Calculated properties

harmonic transition-state theory on r2SCAN+rVV10//rev-vdW-DF2 gives the step Al(acac)I2_ads → AlI2_ads + acac_ads on the Al/Co-terminated CoAl(110) slab (acac: acetylacetonate) (remark: the same calculation in rev-vdW-DF2 missed its lab check on barriers; an adsorbate has partly split; the program warned about an electronic state; the barrier may be far too high, as the path may not begin at the reactant's lowest pose; the slab's lower magnetic state isn't used) a log10 kf(200 °C) in s⁻¹ of -5.1, a log10 kf(300 °C) in s⁻¹ of -2.3 and a log10 kf(400 °C) in s⁻¹ of -0.2.